formula, space group, theory, result
GaZnPtMn, I-4m2, r2SCAN, Mn 3d orbital occupancy per atom 5.7; barycentre of the filled part of the Mn 3d band referenced to the Fermi energy -3.20 eV; Pt 5d orbital occupancy per atom 9.1; barycentre of the filled part of the Pt 5d band referenced to the Fermi energy -4.08 eV; Zn 3d orbital occupancy per atom 10; barycentre of the filled part of the Zn 3d band referenced to the Fermi energy -7.90 eV
LuFrPo2, R-3m, r²SCAN+rVV10, Lu 5d orbital occupancy per atom 1.8; centre of gravity of the occupied Lu 5d states with respect to the top of the valence band -2.62 eV; Lu 4f orbital occupancy per atom 14; centre of gravity of the occupied Lu 4f states with respect to the top of the valence band -5.34 eV; Po 6p orbital occupancy per atom 4.8; centre of gravity of the occupied Po 6p states with respect to the top of the valence band -1.88 eV
Cu4Sc2As5, I4/mmm, r2SCAN, As 4p orbital occupancy per atom 3.9; barycentre of the filled part of the As 4p band referenced to the Fermi energy -3.65 eV
ScAgCsCl5, C2/c, r²SCAN+rVV10, Cs 5p orbital occupancy per atom 6.0; centre of gravity of the occupied Cs 5p states with respect to the top of the valence band -6.50 eV; Ag 4d orbital occupancy per atom 9.9; centre of gravity of the occupied Ag 4d states with respect to the top of the valence band -1.58 eV; Sc 3d orbital occupancy per atom 1.5; Cl 3p orbital occupancy per atom 5.6
ScNiAg2F7, Imm2, r²SCAN+U, F 2p orbital occupancy per atom 5.7; centre of gravity of the occupied F 2p states with respect to the top of the valence band -4.12 eV
Sc2SbSe, P-6m2, r2SCAN, Sc 3d orbital occupancy per atom 1.8; barycentre of the filled part of the Sc 3d band referenced to the Fermi energy -2.65 eV; Sb 5s orbital occupancy per atom 1.6; barycentre of the filled part of the Sb 5s band referenced to the Fermi energy -9.80 eV; Sb 5p orbital occupancy per atom 4.0; barycentre of the filled part of the Sb 5p band referenced to the Fermi energy -2.86 eV
C15H18N4O2, P-1, r²SCAN+rVV10, C 2p orbital occupancy per atom 2.8; centre of gravity of the occupied C 2p states with respect to the top of the valence band -5.01 eV; H 1s orbital occupancy per atom 0.6; centre of gravity of the occupied H 1s states with respect to the top of the valence band -6.09 eV; O 2p orbital occupancy per atom 4.8; centre of gravity of the occupied O 2p states with respect to the top of the valence band -4.25 eV
TiTaMnRu, F-43m, r2SCAN, Ti 3d orbital occupancy per atom 2.8; barycentre of the filled part of the Ti 3d band referenced to the Fermi energy -2.48 eV; Ta 5d orbital occupancy per atom 3.9; barycentre of the filled part of the Ta 5d band referenced to the Fermi energy -3.05 eV; Mn 3d orbital occupancy per atom 6.0; barycentre of the filled part of the Mn 3d band referenced to the Fermi energy -1.68 eV
Ga3CoCa2, P63/mmc, r2SCAN, Co 3d orbital occupancy per atom 7.9; barycentre of the filled part of the Co 3d band referenced to the Fermi energy -1.65 eV; Ga 4s orbital occupancy per atom 1.3; barycentre of the filled part of the Ga 4s band referenced to the Fermi energy -6.20 eV; Ga 4p orbital occupancy per atom 2.7; barycentre of the filled part of the Ga 4p band referenced to the Fermi energy -2.62 eV
Bi5MnNd3, P63/mcm, r²SCAN+rVV10, Nd 5d orbital occupancy per atom 2.2; Mn 3d orbital occupancy per atom 5.5; barycentre of the filled part of the Mn 3d band referenced to the Fermi energy -3.48 eV; Bi 6s orbital occupancy per atom 1.7; barycentre of the filled part of the Bi 6s band referenced to the Fermi energy -10.88 eV; Bi 6p orbital occupancy per atom 3.5
Zn2LaPN4, I-42m, r2SCAN, La 5d orbital occupancy per atom 1.6; centre of gravity of the occupied La 5d states with respect to the top of the valence band -3.58 eV; La 4f orbital occupancy per atom 0.2; centre of gravity of the occupied La 4f states with respect to the top of the valence band -2.22 eV; Zn 3d orbital occupancy per atom 9.9; centre of gravity of the occupied Zn 3d states with respect to the top of the valence band -6.35 eV
Ir3RhY2Si4, P-4m2, r2SCAN, Y 4d orbital occupancy per atom 2.1; barycentre of the filled part of the Y 4d band referenced to the Fermi energy -3.17 eV; Rh 4d orbital occupancy per atom 8.4; barycentre of the filled part of the Rh 4d band referenced to the Fermi energy -3.58 eV; Ir 5d orbital occupancy per atom 8.1; barycentre of the filled part of the Ir 5d band referenced to the Fermi energy -3.85 eV